DFT results

We ran r2SCAN+rVV10 on the reaction Sn-O + H2 → Sn-H + H-O of one molecule with one Sn-O bond in amorphous SnO2 (at one 1.93 Å bond picked for a low transition state and for a low product, with the attacked Sn bonded to 5 O, and the leaving O to 2 Sn at an angle of 128° to the bond) (remark: a learned potential made the glass; reducing the cations instead may be far more favourable; the attacked bond doesn't fully break) and found that its transition-state ΔZPE with respect to the free molecule and the bare glass is 0.08 eV and its ZPE correction to ΔE_rxn (relative to the separated gas molecule and glass) is 0.21 eV.
We ran r2SCAN+rVV10 on the reaction S-S + H2O → S-OH + H-S of one molecule with one S-S bond in amorphous GeS2 (at one 2.05 Å bond picked as typical, with the attacked S bonded to 1 S and 1 Ge, and the leaving S to 1 S and 1 Ge at an angle of 101° to the bond) (remark: a learned potential made the glass; the highest of 2 saddles) and found that its transition-state ΔZPE with respect to the free molecule and the bare glass is -0.06 eV.
When the etch step (*O)3SiCl + HCl(g) + H2O(g) → (*O)2SiCl2 + *OH + H2O(g) (HCl breaking the Si-O back bond, with H2O as the proton's relay) on α-cristobalite SiO2(101) with 4.9 single silanols per nm² (1.63 nm² cell) is calculated with r2SCAN+rVV10, the vibrational zero-point correction to the saddle-point energy relative to the infinitely separated reactants is 0.16 eV and the zero-point correction ΔE_ZPE to the energy of reaction from isolated reactants to isolated products is 0.12 eV.
When the reaction Si-O + HCl → Si-Cl + H-O of one molecule with one Si-O bond in B-doped silica glass with B/Si = 4/15 (simulated as Si30B8O72) (at one 1.62 Å bond picked for a low transition state, with the attacked Si bonded to 4 O, and the leaving O to 1 B and 1 Si at an angle of 136° to the bond) is calculated with r2SCAN+rVV10 (remark: the glass is a bond-switching model; rough, as the saddle's unstable mode wasn't resolved), the transition-state ΔZPE with respect to the free molecule and the bare glass is 0.13 eV.